{"formula": "bare Pd(111)", "case": "etch step CH3F(g) → CH3 (on 1 Pd) + F (on 3 Pd) (CH3F breaking its C-F bond), 1.05 nm² cell", "xc": "transition-state theory on RPBE//r2SCAN+rVV10", "remark": "not checked against measurements; its electronic state is in doubt", "log10(rate/s⁻¹) per free site, from the gas at 1 Torr and 25 °C": -31.5, "log10(rate/s⁻¹) per free site, from the gas at 1 Torr and 250 °C": -16.5, "log10(rate/s⁻¹) per free site, from the gas at 1 Torr and 600 °C": -8.2}
{"formula": "otherwise H-terminated Si(001)-(2×1)", "case": "reaction BH3(g) → BH2* + H* (dissociative adsorption; BH2 goes to the Ge atom and H to the Si atom) at the two atoms of one dimer (bare Si and bare Ge), 2.36 nm² cell", "xc": "RPBE//r2SCAN+rVV10", "remark": "not checked against measurements; other bonds change too", "reaction energy from separated reactants to product [eV]": -1.60}
{"formula": "CO2 adsorbed on Si(111), with one CH3 on each top Si atom", "case": "coverage 0.87 per nm², intact", "xc": "rev-vdW-DF2//r2SCAN+rVV10", "remark": "not checked against measurements; at best metastable, as a reacted form is lower in r2SCAN+rVV10", "adsorption energy (negative if bound) [eV]": -0.12}
{"formula": "adatom on Ru(0001)", "case": "reaction Ru(hfac)* → Ru(hfac)(g) at the added Ru atom (originally bonded to 3 Ru), 1.57 nm² cell", "xc": "rev-vdW-DF2//r2SCAN+rVV10", "remark": "not checked against measurements; another spin state is close in energy; its electronic state is in doubt", "desorption energy of the volatile etch product [eV]": 4.86}
{"formula": "the gas-phase reaction Ta(CH3)3Cl2 → Ta(CH2)(CH3)Cl2 + CH4", "xc": "CCSD(T)//PBE0-D3(BJ)", "remark": "the same calculation in ωB97M-V missed its lab check on main-group barriers", "enthalpy barrier at 298 K for one step [kJ mol⁻¹]": 151.8}
{"formula": "Mo-site S at the commensurate MoSi2(110)/TaN(0001) heterointerface, with tetragonal MoSi2 and Ta-terminated TaN of WC type", "case": "one solute atom per 0.71 nm², matched at 4:9 surface cells, rotated by 0.1°, TaN strained by 2.8% and 2.5%", "xc": "r²SCAN", "remark": "this method missed its lab check; an idealized interface, with no sites tried inside the TaN; the host has moments that may be an artifact; the conductor would break within itself first", "change in ideal work of separation per segregant atom, Rice-Wang thermodynamic model, segregant on the TaN fracture surface (negative if embrittling) [eV]": -4.78, "change in ideal work of separation per unit area on solute segregation, solute remaining on the TaN surface [J/m^2]": -1.08}
{"formula": "amorphous In-Ga-Zn-O (In:Ga:Zn = 1:4:1)", "case": "O atom (neighbours Ga at 1.89 Å (which has 4 O), Ga at 1.98 Å (4 O), In at 2.15 Å (5 O), In at 2.39 Å (6 O); 2.85 Å from the defect) at an O vacancy (charge +1; the missing O was bonded to 1 In, 2 Ga and 1 Zn; nearest metals Ga at 1.8 Å, In at 2.3 Å, Zn at 2.7 Å, Ga at 2.8 Å and Zn at 3.2 Å)", "xc": "LAK on r2SCAN geometries", "remark": "not checked against measurements; a learned potential made the glass; this form is never the stable one in HSE06", "one-third of the trace of the ¹⁷O hyperfine tensor [MHz]": -91.0, "oxygen-17 principal hyperfine parameter A of smallest magnitude [MHz]": -79.0, "principal value of A(¹⁷O) with the second-largest magnitude [MHz]": -79.0, "largest-magnitude principal value of the ¹⁷O hyperfine tensor [MHz]": -116}
{"formula": "B-substituted wurtzite Al0.67Sc0.33N (8.33% cation-site substitution)", "case": "(0001) film at +1% biaxial strain, one quasi-random Al28Sc16B4N48 cell", "xc": "GGA-PBEsol", "remark": "not checked against measurements", "clamped static relative permittivity perpendicular to the c axis": 10.84, "ε33^S (static)": 19.05}